First-principles data

compound; symmetry; system; theory; result
Ag2HgBr2I2; P1; +0.75% biaxial strain in the (010) plane; DFT-r2SCAN; "distance from silver to the furthest atom in its first coordination sphere 2.841 Å; εzz (z normal to the (010) plane) -0.999 %"
cesium potassium silver oxide CsKAg2O4; C2; (001) plane strained biaxially by -1%; DFT-r2SCAN; "distance from silver to the furthest atom in its first coordination sphere 2.015 Å; εzz (z normal to the (001) plane) 0.320 %"